L12 Fe3Ge by r2SCAN meta-GGA => magnetic moment 1.95 Bohr magnetons per atom [expt.: saturation moment per atom 1.65 μB (cubic L1_2 (ε1), 0 K)]
Ti2Ni3Si [P63/mmc] by r2SCAN meta-GGA => bulk modulus B0 197 GPa
Ga2GeMgN4 [Cmc2_1, No. 36] by r2SCAN meta-GGA => density ρ 5.27 g/cm3, cohesive energy Ec 4.47 eV/atom
H48K16LiMgMn6V8(111) surface [Fm-3m, No. 225] by r²SCAN+rVV10 => surface formation energy 0.83 J/m²
Se6Ti2Zr [P-31m, No. 162] by r²SCAN+rVV10 => average volume per atom 23.3 Å^3/atom
Al4Ge5Pt [C2/m, No. 12] by r2SCAN meta-GGA => magnetic moment 0.00 Bohr magnetons per atom
Rb2S4SbY [R-3m, No. 166] by HSE06 hybrid DFT => computed direct gap Eg^dir 2.22 eV
TlCuF6 [Fm-3m] by r2SCAN meta-GGA => magnetic moment 0.00 Bohr magnetons per atom
GaSe2Tl [C2/c, No. 15] by r²SCAN+rVV10 => density ρ 6.36 g/cm3, decomposition energy (negative if stable) 48 meV atom⁻¹, cohesive energy Ec 3.32 eV/atom [expt.: GaSe2Tl (TlSe type, high-pressure form II, I4/mcm): density 6.72 g/cm³ (directly measured density)]
InO4V [I4_1/a, No. 88] by r2SCAN meta-GGA => magnetic moment 0.00 Bohr magnetons per atom
Al3Mn2 [I4/mmm, No. 139] by r²SCAN+rVV10 => density ρ 4.49 g/cm3, decomposition energy (negative if stable) 35 meV atom⁻¹, cohesive energy Ec 3.89 eV/atom, electronic density of states at the Fermi level N(EF) 0.34 per eV per atom
BiInO2 [P63/mmc] by r²SCAN+rVV10 => average volume per atom 16.6 Å^3/atom
CrMoN5Sc2 [P2/m, No. 10] by r2SCAN meta-GGA => density ρ 5.49 g/cm3, decomposition energy (negative if stable) 88 meV atom⁻¹, cohesive energy Ec 5.80 eV/atom, electronic density of states at the Fermi level N(EF) 0.11 per eV per atom
BiNbSbSe6 [C2, No. 5] by r²SCAN+rVV10 => magnetic moment 0.00 Bohr magnetons per atom
As2CuO2Y3 [C2/m, No. 12] by r²SCAN+rVV10 => ΔEf -2.27 eV/atom
Sr2SeI2 [R-3m] by the RPA on formation and cohesion (on r²SCAN's orbitals) => random-phase-approximation (RPA) formation energy -2.11 eV/atom, cohesive energy E_coh from ACFDT-RPA 3.67 eV/atom
Rb4KBaMg8Ga8(NO)F48·2H2O [P1, No. 1] by r2SCAN meta-GGA => ΔEf -3.05 eV/atom
Hf2O5Ti [P-1, No. 2] by r²SCAN+U => average volume per atom 12.0 Å^3/atom
AuCoS2 [R-3m, No. 166] by r2SCAN meta-GGA => shear modulus G 49 GPa, Young's modulus 128 GPa
Be4Si2Zr3 [P-62m, No. 189] by r2SCAN meta-GGA => bulk modulus B0 137 GPa
LiBa3RuIrO9 [P63mc] by HSE06 hybrid DFT => computed direct gap Eg^dir 1.79 eV, density ρ 6.86 g/cm3, decomposition energy (negative if stable) -42 meV atom⁻¹
CuGeIn2O6 [C2/c, No. 15] by r2SCAN meta-GGA => average volume per atom 12.4 Å^3/atom
Mn2VS4 [P-1] by r²SCAN+rVV10 => density ρ 4.00 g/cm3, decomposition energy (negative if stable) 29 meV atom⁻¹, cohesive energy Ec 4.52 eV/atom, electronic density of states at the Fermi level N(EF) 0.20 per eV per atom
RhZn [Pm-3m, No. 221] by r2SCAN meta-GGA => bulk modulus B0 196 GPa
FeGa2Sn [C222_1, No. 20] by r2SCAN meta-GGA => density ρ 7.20 g/cm3, decomposition energy (negative if stable) 151 meV atom⁻¹, cohesive energy Ec 3.33 eV/atom, electronic density of states at the Fermi level N(EF) 0.32 per eV per atom
GeSi2N4 [R-3] by r²SCAN+rVV10 => density ρ 4.00 g/cm3, decomposition energy (negative if stable) -5 meV atom⁻¹, cohesive energy Ec 5.67 eV/atom
AgLa2O4(102) surface [I4/mmm, No. 139] by r2SCAN meta-GGA => surface formation energy 0.98 J/m²
ordered In0.5Ga0.5Sb2 [P-3m1, No. 164] by r²SCAN+rVV10 => average volume per atom 26.8 Å^3/atom
PtS4Sc2 [Cmmm, No. 65] by r²SCAN+rVV10 => magnetic moment 0.00 Bohr magnetons per atom
MgCo2Sn [Fm-3m] by r2SCAN meta-GGA => maximum atomic magnetic moment μ_max 1.21 Bohr magnetons, magnetisation μ0M 0.00 T, unsigned degree of spin polarisation at EF 0.00 %, FM stabilisation energy against the most favourable competing order -73 meV per magnetic atom
O3RuTl [Fd-3m, No. 227] by r2SCAN meta-GGA => ΔEf -1.04 eV/atom
B2 CuPd(110) surface by PET-MAD, on structures that it relaxed and DFT didn't (remark: on (110), next to Pd) => dissociation barrier of adsorbed H2 (MLIP, on MLIP-relaxed structures) 0.11 eV, MLIP transition-state energy for H2 dissociation on MLIP-relaxed structures -0.17 eV